Computed values

Sc2HfGa5 (I4mm, No. 107) by LDA => density of states within about 0.2 eV of the Fermi energy 0.490 states/eV per atom
Ti2C (P-3m1) by revTPSS => density of states within about 0.2 eV of the Fermi energy 0.765 states/eV per atom, mean magnitude of the group velocity on the Fermi surface 2.478 10⁵ m/s
SrYAu2Ga2 (P-3m1) by PBEsol+SOC => density of states within about 0.2 eV of the Fermi energy 0.510 states/eV per atom
SrZn2GaSi (I4mm), +2.4% uniaxial strain along [100], other dimensions held by HSE12s => density of states within about 0.2 eV of the Fermi energy 0.212 states/eV per atom, energy relative to the unstrained structure 4.277 meV atom⁻¹, σ_uniaxial (tensile > 0) 2.730 GPa
SrLaAu2P2 (P-3m1) by r²SCAN => density of states within about 0.2 eV of the Fermi energy 0.343 states/eV per atom
MgRuNiAl (F-43m) by LDA => density of states within about 0.2 eV of the Fermi energy 0.387 states/eV per atom, mean magnitude of the group velocity on the Fermi surface 5.925 10⁵ m/s
La2AsS (P4/mmm, No. 123) by LDA => density of states within about 0.2 eV of the Fermi energy 0.376 states/eV per atom, mean magnitude of the group velocity on the Fermi surface 6.625 10⁵ m/s
Pt2Si (I4/mmm, No. 139) by rev-vdW-DF2 => density of states within about 0.2 eV of the Fermi energy 0.257 states/eV per atom, mean magnitude of the group velocity on the Fermi surface 10.27 10⁵ m/s
Pt5PdGe2Si (Amm2, No. 38) by HSE06 => density of states within about 0.2 eV of the Fermi energy 0.164 states/eV per atom
BaAs2 (P2_1/m, No. 11), on the lattice of CaAs2 by LDA => density of states within about 0.2 eV of the Fermi energy 0.174 states/eV per atom
Sc4Au3In (R-3m, No. 166), at 3 GPa by HISS => density of states within about 0.2 eV of the Fermi energy 0.437 states/eV per atom
NbMoSSe3 (P3m1, No. 156) by HSE06+D3(BJ) => density of states within about 0.2 eV of the Fermi energy 0.379 states/eV per atom
CuSiSO2 (Pmc2_1, No. 26), at 2 GPa by rMS-RPBEl => density of states within about 0.2 eV of the Fermi energy 0.299 states/eV per atom, spin polarization near the Fermi level -72.30 %
InB4NSb4 (R3m) by SG4 => density of states within about 0.2 eV of the Fermi energy 0.088 states/eV per atom
CaAuSi2 (P6_3/mmc, No. 194) by r²SCAN+rVV10 => density of states within about 0.2 eV of the Fermi energy 0.244 states/eV per atom
TiIr6Rh (Fm-3m, No. 225) by LDA (VWN) (remark: doubtful) => density of states within about 0.2 eV of the Fermi energy 0.737 states/eV per atom